Task: estimate the DFT (r2SCAN) result for SrMgAg₂Al [I4̄m2, no. 119].
Answer: V/N 23.4 Å³/atom